{"compound": "(112̄0) AgCu₂ surface", "space_group": "P3̄m1", "system": "6.7 Å thin film", "method": "EAM (force field)", "surface energy [J/m²]": 1.35}
{"compound": "HfP", "space_group": "Fm-3m", "system": "(001) surface, 13.1 Å film", "method": "DFT (LDA)", "computed band gap [eV]": 0.00}
{"compound": "Cu2Sb", "space_group": "P4/nmm", "system": "Sn substituting for Sb, 25% Sn", "method": "DFT-r2SCAN", "lattice constant a [Å]": 3.967, "lattice constant c [Å]": 6.115, "mean distance from the doped site to its 9 nearest neighbours [Å]": 2.752, "change in volume per atom [%]": -0.780}
{"compound": "SnGe7SSe5Te2", "space_group": "Pm", "method": "rev-vdW-DF2", "hole mass (harmonic mean over directions) [m_e]": 0.347, "energy of mixing from Ge8SSe5Te2 and Sn8SSe5Te2 in the Pm structure [meV/atom]": 1.336}